Simulation summary

Q: What does DFT (PBEsol) give for ScTiAl2O6 (space group P-3m1)?
A: The calculated density is 3.992 g/cm3, the nearest-neighbor distance averaged over all atoms is 1.905 Å, the unit-cell edge length a is 3.158 Å, the cell length c is 11.69 Å and the ⟨d⟩ from the Ti site to its 6 NNs is 2.088 Å.

Task: estimate the DFT (PBE) result for orthorhombic In₃P₂Sb (space group C222₁, no. 20).
Answer: calculated density 4.957 g/cm3, nearest-neighbor distance averaged over all atoms 2.636 Å, unit-cell edge length a 6.198 Å, b 18.45 Å and cell length c 6.189 Å

Task: estimate the DFT (PBEsol) result for tetragonal ZrTiC₂ (space group P4/mmm, no. 123).
Answer: calculated density 5.940 g/cm3, nearest-neighbor distance averaged over all atoms 2.244 Å, unit-cell edge length a 3.187 Å, cell length c 4.488 Å and ⟨d⟩ from the Ti site to its 6 NNs 2.251 Å

Q: What does DFT (PBEsol) give for cubic Cr₂SrBaO₆ (space group Fm3̄m, no. 225) ((001) biaxial strain, ε = +1%)?
A: The calculated density is 6.157 g/cm3, the nearest-neighbor distance averaged over all atoms is 2.081 Å, the shortest Ba–neighbor distance in the first coordination shell is 2.718 Å, the first-shell Ba bond distance (max.) is 2.743 Å and the strain perpendicular to the (001) plane is -0.832 %.